Simulation summary

Formula, Theory, Remark, Computed Tauc bandgap Eg [eV]
amorphous Ge49As11Te40, r2SCAN with HSE06's shift, "a learned potential made the glass; this method failed a lab check: Tauc gap, between like materials", 0.344